Computed values

In3AgPtIrY3 in P-6 was studied in r2SCAN, where its states at the Fermi level equals 0.62 per eV per atom.
Within r2SCAN, Nb2AuAl in I4/mmm is found to have a states at the Fermi level of 0.66 per eV per atom.
Within r2SCAN, RuCoYP2 in I-4m2 is found to have a states at the Fermi level of 0.41 per eV per atom.
Within r2SCAN+rVV10, SbTeSe4 in P2/m is found to have a states at the Fermi level of 0.38 per eV per atom.